Calculated properties

According to r²SCAN+rVV10, the (110) surface of Hf3Fe2Cu [P4/mmm] (8.7 Å film) has a calculated band gap of 0.0 eV.
According to DFT (PBEsol), La₂Au₂CuPt₃ [#8] has an average volume per atom of 20 A^3/atom.
According to hybrid DFT (HSE06), a P dopant on a Se site (site 3 of 7) in Mg₂Cd₄HgSe₇ [#160] (substituted fraction x = 1/28) has a calculated energy separation between the highest filled and lowest empty states of 0.000 eV.
At the r²SCAN+D3(BJ) level, I substituting for S (site 1 of 3) in MoSTe [P3m1] (1 in 12) shows a lattice parameter along the a axis of 3.370 Å, a cell parameter along the c axis of 20.18 Å, an average bond length at the dopant site (3 nearest neighbors) of 2.792 Å and a volume change per atom of 2.904 %.
At the DFT-LDA level, a sheet of HfSSe [C2/m] (5 layers) shows a directional harmonic mean hole mass ⟨1/m_h*⟩⁻¹ of 0.184 m_e.
According to r²SCAN+rVV10, a vanadium dopant on a Mo site in W₂MoAl [#40] (substituted fraction x = 1/8) has a density of states N(E) averaged over approximately E_F ± 0.4 eV of 0.368 states/eV per atom.
At the WC level, a neutral Sc monovacancy (site 1 of 6) in MgSc₃N [#1] (30-atom simulation cell, with respect to the elemental phases) (remark: doubtful: it includes the strain energy of another functional's geometry) shows an E_form of 3.3 eV.
At the DFT (PBEsol) level, HfPtNiZn [#119] shows a c13 of 168.8 GPa, a c33 of 269.9 GPa, a c44 of 79.35 GPa and a Hill-averaged Poisson ratio of 0.382.
At the DFT (PBEsol) level, Ca₂ZnGa₃Al₄ [#115] shows a density of states N(E) averaged over approximately E_F ± 0.4 eV of 0.268 states/eV per atom.
According to r²SCAN+rVV10, a Si dopant on an Al site in Ni₄Al [#12] (substituted fraction x = 1/6) has a substitution energy E_sub of -0.1 eV.
According to r²SCAN+D3(BJ)-ATM, the neutral Zn self-interstitial in CdZnSe₂ [#5] (36-atom simulation cell, with respect to the elemental phases) (remark: doubtful: it includes the strain energy of another functional's geometry) has an E_form of 2.4 eV.
At the PET-MAD-S 1.6 (machine-learned potential) level, ScRhAs [Pnma] shows a G_VRH of 64.09 GPa, a Young's modulus (Voigt–Reuss–Hill average) of 164.2 GPa, a Hill-averaged Poisson ratio of 0.281, a longitudinal acoustic velocity (polycrystalline average) of 5.265 km/s, a polycrystalline transverse sound velocity of 2.906 km/s and a Θ_D (elastic) of 380.6 K.
According to hybrid DFT (HSE06), Nb₂Ge [#140] has a density of states N(E) averaged over approximately E_F ± 0.4 eV of 0.548 states/eV per atom.
According to DFT (PBEsol), Li3PdGa2Al3 [P-62m] has an average volume per atom of 15 A^3/atom.
At the hybrid DFT (HSE06) level, the (101̄0) surface of BaMgAu [#189] (21.0 Å thick layer) shows a work function of 2.2 eV.
According to r²SCAN+rVV10, ZrNiSi [#62] (remark: doubtful: the average over energy may be far from the value at the Fermi level itself, and can even change the other way) has a density of states N(E) averaged over approximately E_F ± 0.4 eV of 0.426 states/eV per atom.
At the DFT (r2SCAN) level, the (112̄0) surface of CdGa₂HfO₆ [#164] (5.1 Å thick layer) shows a γ_surf of 1.0 J m⁻².
At the DFT (r2SCAN) level, RbRuF₆ [#166] shows an average volume per atom of 16 A^3/atom.
At the DFT (r2SCAN) level, the (101) surface of MgZr₅Zn₄ [#123] (13.0 Å thick layer) shows a density of states N(E) averaged over approximately E_F ± 0.2 eV of 0.759 states/eV per atom.
According to MACE-MPA-0 (machine-learned potential), Hf2Ni2Sn [P42/mnm] has an average volume per atom of 17 A^3/atom.
At the DFT (r2SCAN) level, the (010) surface of HfPdSi2 [Pmc21] (13.9 Å film) shows an average nearest-neighbor distance of 2.535 Å, a slab thickness d between the centres of the outermost atoms of 12.90 Å and a shortest interatomic distance d_min of 2.444 Å.
According to r²SCAN+rVV10, MoOI₄ [#1] has an average volume per atom of 31 A^3/atom.
According to hybrid DFT (HSE06), the (100) surface of InRhO₃ perovskite (10.8 Å thick layer) has an ionization potential (IP) of 6.0 eV.
According to PET-OMat-S (machine-learned potential), the (100) surface of WPt5 [Cmmm] (3.9 Å film) has a γ_surf of 2.0 J m⁻².
At the r²SCAN+SOC level, the (112̄0) surface of W₂RuIr₄Cu [#156] (6.8 Å thick layer) shows a work function of 4.6 eV.
At the DFT (r2SCAN) level, a Ge dopant on a Si site (site 1 of 2) in MoSi₇C₈ [#119] (substituted fraction x = 1/14) shows a lattice parameter along the a axis of 6.279 Å, a cell parameter along the c axis of 8.874 Å, an average bond length at the dopant site (4 nearest neighbors) of 1.973 Å and a volume change per atom of 0.901 %.
At the hybrid DFT (HSE06) level, Ag substituting for Au in SrCaAuSi3 [Fmmm] (1 in 4) shows a density of states N(E) averaged over approximately E_F ± 0.4 eV of 0.141 states/eV per atom.
According to DFT (PBEsol), Co5RuGe2Si [Amm2] has a net magnetization of 0.6 μB per atom.
At the DFT (PBEsol) level, the (101) surface of Ti4RuPd [P4/mmm] (5.8 Å film) shows a density of states N(E) averaged over approximately E_F ± 0.2 eV of 1.163 states/eV per atom.
According to DFT (PBEsol), a film with its surfaces parallel to the (100) planes of MgLaY (ca. 8 Å thick, outermost magnesium exchanged for indium) has an average nearest-neighbor distance of 3.257 Å, a z_max − z_min of the atomic positions of 5.570 Å and a nearest-neighbor distance between a substituted site and the rest of the film of 3.160 Å.
At the DFT (PBEsol) level, a Cd dopant on a Ga site in Sr₃Ga₃Si₂SbO₁₄ [#150] (with 11.1% cadmium) shows a net spin magnetisation per cell of 1 μB and a largest on-site spin moment of 0.189 μB.
At the TM level, an As dopant on a Se site (site 4 of 6) in MgCd₃Zn₂Se₆ [#8] (substituted fraction x = 1/18) shows a net spin magnetisation per cell of 1 μB and a largest on-site spin moment of 0.218 μB.